DFT results

Compound & Theory & Zero-field splitting parameter D [MHz] & a$_{iso}$(¹³C) at C1 [MHz] & Anisotropic component b of the hyperfine interaction with ¹³C at C1 [MHz] \\
\hline
negatively charged NV center in cubic SiC strained by (+2%, +2%, −2%) & PBE (216 sites) & 794.3 & 46.1 & 21.5 \\